We ran PBE on PdZr3Ni2Si3 (space group P3m1) and found that its volume per atom is 17.7 A^3/atom.
When TaZr2N3 (space group I4/mmm) (+4.5% uniaxial strain along [100]) is calculated with r2SCAN, the volume per atom is 11.8 A^3/atom.